Computed values

Formula & Theory & Remark & Result \\
\hline
single Bi adatom at a close-packed step of V(110) & r2SCAN+rVV10 & this method missed its lab check on barriers; the search for paths was incomplete; the adatom is metastable, as it's lower once it enters or rearranges the surface & hopping barrier on the upper terrace 0.251 eV; hopping barrier along the step's foot 0.382 eV; barrier for descending the step by a hop, from its upper edge 1.072 eV; Ehrlich-Schwoebel barrier by a hop (descent saddle less terrace saddle) 0.997 eV; barrier for descending the step by exchange, from its upper edge 0.256 eV; Ehrlich-Schwoebel barrier by exchange (descent saddle less terrace saddle) 0.181 eV \\
single Hf adatom at a close-packed step of Pt(100) & RPBE & the same calculation in r2SCAN+rVV10 missed its lab check on barriers; the adatom is metastable, as it's lower once it enters or rearranges the surface & hopping barrier on the upper terrace 1.500 eV; hopping barrier along the step's foot 0.809 eV; barrier for descending the step by a hop, from its upper edge 1.782 eV; Ehrlich-Schwoebel barrier by a hop (descent saddle less terrace saddle) 0.574 eV; barrier for descending the step by exchange, from its upper edge 0.381 eV; Ehrlich-Schwoebel barrier by exchange (descent saddle less terrace saddle) -0.827 eV \\
single Pd adatom at a type-A step edge (square microfacet) of Rh(111) & DFT-PBEsol & the same calculation in r2SCAN+rVV10 missed its lab check on barriers & hopping barrier on the upper terrace 0.133 eV; hopping barrier along the step's foot 0.544 eV; barrier for descending the step by a hop, from its upper edge 0.600 eV; Ehrlich-Schwoebel barrier by a hop (descent saddle less terrace saddle) 0.490 eV; barrier for descending the step by exchange, from its upper edge 0.793 eV; Ehrlich-Schwoebel barrier by exchange (descent saddle less terrace saddle) 0.683 eV \\
a single Ni adatom at an A step (with a square microfacet) of Os(0001) & DFT-PBEsol & the same calculation in r2SCAN+rVV10 missed its lab check on barriers & hopping barrier on the upper terrace 0.397 eV; hopping barrier along the step's foot 0.981 eV; barrier for descending the step by a hop, from its upper edge 0.567 eV; Ehrlich-Schwoebel barrier by a hop (descent saddle less terrace saddle) 0.105 eV \\